| compound | case | method | remark | metastable transition level above valence band (-1/-2) [eV] |
|---|---|---|---|---|
| sinoite (disilicon dinitride oxide) | pair made of F at the O position and a N-on-O antisite defect | r²SCAN | F_O–N_O(-2) has rearranged away from the named sites | 2.96 |